Computed values

[DFT-r2SCAN] ScAgAuIn (F-43m): reflectance (450 nm) = 47 %, reflectance (550 nm) = 53 %, reflectance (633 nm) = 61 %, reflectance (650 nm) = 63 %